First-principles data

According to RPBE//r²SCAN+rVV10, the etch step F2(g) → F (on a further Si and a further Si) + F (on the site's own Si), with the surface's Si-Si parted (the first reaction of F2 near the Si-Si dimer bond of (*Si)2(*SiH)SiH) on silicon (100)-(2×1) with a single hydrogen on each dimer atom (1.18 nm² surface cell) (remark: not checked against measurements) has an E(product) − E(separated reactants) of -5.02 eV.

At the optB88-vdW//rev-vdW-DF2 level, the reaction Mo((CH3)3CN)2(N(CH3)2)* → Mo((CH3)3CN)2* + N(CH3)2* on Si-terminated tetragonal MoSi2(112) (remark: this method puts whole depositions too far uphill) shows a ΔEr (each adsorbed species calculated separately) of -0.62 eV.

According to RPBE//rev-vdW-DF2, the elementary step SiH2F* → SiH2* + F* on the Ni-terminated (100) surface of δ-Ni2Si (axes b < a < c) (remark: not checked against measurements) has a ΔEr (each adsorbed species calculated separately) of 0.95 eV.

According to rev-vdW-DF2//r²SCAN+rVV10, the reaction Ga(CH3)2* → GaCH3* + CH3* (decomposition of an adsorbed fragment; the group's CH3 moves to a surface Ga atom that is two bonds from its site, and its Ga atom bonds to a surface As atom that is bonded to its site) at a threefold atom at the trench's edge and the dimer atom that it bears (Ga-CH3 and As-Ga(CH3)2) on otherwise clean (001) surface of GaAs in the β2(2×4) structure (2.55 nm² surface cell) (remark: not checked against measurements; the surface rearranged as it relaxed) has a net energy change on reaction, ΔE of 0.37 eV and a ΔE_rxn, product at the best site found of -0.12 eV.

According to RPBE//rev-vdW-DF2, the CH2CHCHCHO* + O* → CH2CHCHCO* + OH* step on the (211) surface of Ir (remark: not checked against measurements) has a ΔEr (each adsorbed species calculated separately) of 0.18 eV.

According to rev-vdW-DF2//r²SCAN+rVV10, the reaction O-H* + MoOF4 → O-MoOF3* + HF at a full inhibitor layer of bis(dimethylamino)dimethylsilane (bound by SiMe2(NMe2)2 + H* → SiC4H12N* + C2H7N; 1.8 per nm²) on amorphous Al2O3 with 7.2×10¹⁴ OH/cm² (1.11 nm² supercell) (remark: not checked against measurements; one patch of a glass that a learned potential made; the slab has a lower form) has an energy of the adsorbed products relative to the separated reactants of -0.98 eV and a ΔE_rxn (separated reactants → separated products) of -0.88 eV.

At the rev-vdW-DF2 level, the reaction (MeCp)* + O* → cyclo[C(CH2)CHCHCHCH]* + OH* on Ru(0001) (remark: not checked against measurements) shows a ΔEr (each adsorbed species calculated separately) of 0.14 eV.

According to r²SCAN+rVV10//rev-vdW-DF2, the reaction cyclo[CH2CH2CH2CH2CH]* → cyclo[CH2CH2CH2CHCH]* + H* on Si-terminated C49-TiSi2(021) (axes a < c < b) (remark: not checked against measurements) has a ΔEr (each adsorbed species calculated separately) of 0.06 eV.

According to RPBE//rev-vdW-DF2, the reaction Ni(acac)* → Ni(CH3C(O)CHC(CH2)O)* + H* on Ni/Si-terminated NiSi(111) (acac: acetylacetonate) (remark: this method puts whole depositions too far uphill) has a ΔEr (each adsorbed species calculated separately) of -0.11 eV.

At the r²SCAN+rVV10//rev-vdW-DF2 level, SiHF3* dissociation to SiF3* + H* on Si-terminated IrSi(011) (cell axes ordered b < a < c) (remark: not checked against measurements) shows a ΔEr (each adsorbed species calculated separately) of -1.62 eV.

According to HSE06-D3(BJ)//r²SCAN+rVV10 with a CCSD(T) cluster correction, the etch step (*O)3Si(CH3) + HF(g) + NH3(g) → (*O)2SiF(CH3) + *OH + NH3(g) (HF breaking the Si-O back bond, with NH3 as the proton's relay) on a-SiO2 with a surface Si-CH3 concentration of 4.1 × 10¹⁴ cm⁻² (Si site with initial Si-O bond lengths of 1.62, 1.64 and 1.67 Å and Si-C of 1.85 Å, cleavage of the 1.62 Å bond, 1.45 nm² surface cell) (remark: not checked against measurements; may include the release of crowding strain; one patch of a glass that a learned potential made; one site of one small amorphous model) has a ΔE (separated reactants → separated products) of -0.07 eV and a final-state energy relative to the separated reactants (products still adsorbed) of -0.54 eV.

At the r²SCAN+rVV10 level, the reaction Zr-O + H2O → Zr-OH + H-O of one molecule with one Zr-O bond in vitreous ZrSiO4 (minimum from a search over such bonds) (remark: this method missed its lab check on reaction energies; a learned potential made the glass; the search is unsure in glasses with a metal; the attacked bond doesn't fully break) shows a product-state energy with the free molecule plus empty glass as the zero of energy (negative = more stable) of -1.56 eV.

At the r²SCAN+rVV10//rev-vdW-DF2 level, the decomposition of surface-bound MoO2Br2 to surface-bound MoOBr2 and oxygen adatom on Mo(321) (remark: this method puts whole depositions too far uphill; a pose with a barely broken bond is lower) shows a ΔEr (each adsorbed species calculated separately) of -0.30 eV.

According to optB88-vdW//rev-vdW-DF2, the reaction Ni(tmeda)Cl* → NiCl* + tmeda* on Al/Ni-terminated NiAl(110) (tmeda: tetramethylethylenediamine) (remark: this method puts whole depositions too far uphill) has a ΔEr (each adsorbed species calculated separately) of 0.24 eV.

At the r²SCAN+rVV10//rev-vdW-DF2 level, the elementary step Ti(CH3)2Cl2(ads) + H(ads) → Ti(CH3)Cl2(ads) + CH4(ads) on the Al-terminated (110) surface of Al3Ti (remark: this method puts whole depositions too far uphill; may include the slab's own magnetism) shows a ΔEr (each adsorbed species calculated separately) of -0.26 eV.

At the r²SCAN+rVV10//rev-vdW-DF2 level, the reaction Pt(MeCp)(CH3)2* → Pt(CH3)2* + (MeCp)* on Si-terminated PtSi(011) (axes b < a < c) (remark: this method puts whole depositions too far uphill; a pose with a barely broken bond is lower) shows a ΔEr (each adsorbed species calculated separately) of -0.74 eV.

According to rev-vdW-DF2, the reaction SiF4* → SiF3* + F* on Si-terminated NiSi2(111) (remark: not checked against measurements) has a ΔEr (each adsorbed species calculated separately) of -0.58 eV.

At the PBE0-D3(BJ) on r²SCAN+rVV10 geometries level, the reaction Si-N + NH3 → Si-NH2 + H-N of one molecule with one Si-N bond in Si44N62H26 model of a-SiN:H with 20% hydrogen content (attack on Si bonded to 4 N, cleaving one typical 1.72 Å bond to N that links 3 Si, at 123° and 147° to that bond) (remark: the same calculation in r2SCAN+rVV10 missed its lab check on reaction energies; the glass is a bond-switching model; other bonds change too; the attacked bond doesn't fully break) shows a product-state energy with the free molecule plus empty glass as the zero of energy (negative = more stable) of 2.70 eV.

According to HSE06-D3(BJ)//r²SCAN+rVV10, the reaction O-GaMe2* + O → O-GaMe(CH2)* + OH (hydrogen abstraction by a radical; following O-H* + GaMe3 → O-GaMe2* + CH4; the grafted Ga is bonded to one O and one OH of the surface) on β-Ga2O3(010), hydroxylated, terminal OH 5.8 nm⁻², bridging OH 5.8 nm⁻² (1.37 nm² surface cell) (remark: not checked against measurements; its electronic state is in doubt) has a reaction energy excluding product desorption (separated reactants to adsorbed products) of -0.69 eV and a desorption energy of the gaseous product of 0.48 eV.

At the r²SCAN+rVV10//rev-vdW-DF2 level, dissociation of adsorbed C2H4 into CH2CH* and H* on Al-terminated θ-CuAl2(001) (remark: not checked against measurements) shows a ΔEr (each adsorbed species calculated separately) of 0.23 eV.

At the HSE06-D3(BJ)//r²SCAN+rVV10 level, the reaction iPrOH → OiPr* + H* (by O-H scission; iPrOH = isopropanol) on amorphous HfO2 with 6.7×10¹⁴ OH/cm² (1.19 nm² supercell) (remark: not checked against measurements; one patch of a glass that a learned potential made) shows an energy of the adsorbed products relative to the separated reactants of -1.04 eV.

According to r²SCAN on r²SCAN+rVV10 geometries, the reaction Si-H + HCl → Si-Cl + H2 of one molecule with one Si-H bond in a-SiC:H with 42 at.% H (modeled as Si40C44H60) (minimum from a search over such bonds) (remark: the same calculation in r2SCAN+rVV10 missed its lab check on reaction energies; the glass is a bond-switching model) has a reaction energy (relative to the gas-phase molecule and pristine glass, by-product in the gas phase, negative if exothermic) of -0.91 eV.

According to RPBE//rev-vdW-DF2, the CHCHCHCHC* + O* → CHCHCCHC* + OH* step on the (0001) surface of Co (remark: not checked against measurements) has a ΔEr (each adsorbed species calculated separately) of 0.47 eV.

At the optB88-vdW//r²SCAN+rVV10 level, the reaction O-H* + Ru(EtCp)2 → O-Ru(EtCp)* + EtCpH (Ru(EtCp)2 = bis(ethylcyclopentadienyl)ruthenium) at a full inhibitor layer of butanethiol (bound by BuSH + OH* → C4H9S* + H2O; 3.1 per nm²), less one molecule per cell, on amorphous Ta2O5 with 4.7×10¹⁴ OH/cm² (1.27 nm² supercell) (remark: not checked against measurements; one patch of a glass that a learned potential made; the slab has a lower form) shows an energy of the adsorbed products relative to the separated reactants of -0.62 eV and a ΔE_rxn (separated reactants → separated products) of 0.72 eV.